1. Ag16Zn8FeSn7Te8S24 (Cm): r²SCAN+rVV10 bulk modulus B0 59 GPa
2. Bi8NiAl7(BO3)16 (C2): r²SCAN bulk modulus B0 29 GPa
3. full-Heusler Co2FeAl: r²SCAN bulk modulus B0 205 GPa
4. Zr6NiAl2 (P-62m): r²SCAN bulk modulus B0 109 GPa
5. Y4GaN3 (P63/mmc): r²SCAN bulk modulus B0 123 GPa
6. CaSb2Te4 (R-3m): r²SCAN bulk modulus B0 23 GPa
7. AgSbTeO6 (P-31c): r²SCAN bulk modulus B0 84 GPa
8. Te2Br2Cl2 (P1): r²SCAN+rVV10 bulk modulus B0 14 GPa
9. HgIn (R-3m): r²SCAN+rVV10 bulk modulus B0 41 GPa
10. In5Se8 (F-43m): r²SCAN+rVV10 bulk modulus B0 45 GPa
11. YAsTe3 (P21/m): r²SCAN+rVV10 bulk modulus B0 28 GPa
12. L12 Pt3Pb: r²SCAN bulk modulus B0 192 GPa